Simulation summary

SO2ClF (Pca2_1, #29)
functional: r2SCAN+rVV10
electrons per atom (filled shells, F 2p): 5.4
band centre from the valence band top (filled shells, F 2p): -4.79 eV

C13H15F5OZn (P-1)
functional: r2SCAN+rVV10
electrons per atom (filled shells, O 2p): 5.1
band centre from the valence band top (filled shells, O 2p): -3.04 eV
electrons per atom (filled shells, F 2p): 5.3
band centre from the valence band top (filled shells, F 2p): -5.86 eV

Fr2TlScBr6 (Fm-3m, #225)
functional: r2SCAN+rVV10
electrons per atom (filled shells, Tl 6s): 1.9
band centre from the valence band top (filled shells, Tl 6s): -3.20 eV
electrons per atom (filled shells, Tl 6p): 0.9
electrons per atom (filled shells, Sc 3d): 1.6
electrons per atom (filled shells, Br 4p): 5.5
band centre from the valence band top (filled shells, Br 4p): -1.68 eV

RbCdIn2Cl5 (I4/mcm)
functional: r2SCAN+rVV10
electrons per atom (filled shells, In 5p): 0.9
electrons per atom (filled shells, Cl 3p): 5.6
band centre from the valence band top (filled shells, Cl 3p): -3.19 eV

BaPd3P2 (C2/m, #12)
functional: r2SCAN
electrons per atom (filled shells, Ba 5p): 6.0
band centre from the Fermi level (filled shells, Ba 5p): -13.63 eV
electrons per atom (filled shells, Pd 4d): 9.2
band centre from the Fermi level (filled shells, Pd 4d): -3.55 eV
electrons per atom (filled shells, P 3p): 3.9
band centre from the Fermi level (filled shells, P 3p): -3.81 eV

Rb2FeSe2 (Ibam)
functional: r2SCAN+rVV10
electrons per atom (filled shells, Rb 4p): 6.0
band centre from the valence band top (filled shells, Rb 4p): -11.78 eV
electrons per atom (filled shells, Fe 3d): 6.4
band centre from the valence band top (filled shells, Fe 3d): -2.97 eV
electrons per atom (filled shells, Se 4p): 5.2
band centre from the valence band top (filled shells, Se 4p): -2.58 eV

SrAgSi (I-4m2, #119)
functional: r2SCAN
electrons per atom (filled shells, Ag 4d): 9.8
band centre from the Fermi level (filled shells, Ag 4d): -5.22 eV
electrons per atom (filled shells, Si 3p): 3.5
band centre from the Fermi level (filled shells, Si 3p): -2.43 eV

BaCuSb2 (Cmcm, #63)
functional: r2SCAN+rVV10
electrons per atom (filled shells, Ba 5p): 6.0
band centre from the Fermi level (filled shells, Ba 5p): -13.86 eV
electrons per atom (filled shells, Cu 3d): 9.8
band centre from the Fermi level (filled shells, Cu 3d): -3.20 eV
electrons per atom (filled shells, Sb 5s): 1.8
band centre from the Fermi level (filled shells, Sb 5s): -9.42 eV